First-principles data

crystal	space group	system	theory	remark	result
TiRh36Sn23	R3, no. 146	-	r2SCAN	-	magnetization M 0.00 μB/atom
Ti4NbN5	I4/m, no. 87	-	r2SCAN	-	crystallographic density Dx 6.04 g/cm3; energy relative to competing phases 39 meV per atom; cohesive energy (E_coh) 6.69 eV atom⁻¹; DOS at the Fermi level 0.35 per eV per atom
BiScSe3	R3m, no. 160	-	rev-vdW-DF2	-	average volume per atom 26.4 Å³ per atom
MgZnTi2O6	R3, no. 146	-	r2SCAN	-	crystallographic density Dx 4.55 g/cm3; energy relative to competing phases 4 meV per atom; cohesive energy (E_coh) 5.91 eV atom⁻¹
Mg16Sn8Ge8P31N	P1, no. 1	(-111) face	r2SCAN	may be polar	surface formation energy 0.89 J m-2
ilmenite-type MgSnO3	R-3, no. 148	-	HSE06	-	calculated Eg^dir 4.73 eV
Y3ScO	Pm-3m	(100) surface	r2SCAN+rVV10	-	surface formation energy 1.17 J m-2
NdPt3B	P4mm, no. 99	-	r2SCAN	4f moments left out	magnetization M 0.00 μB/atom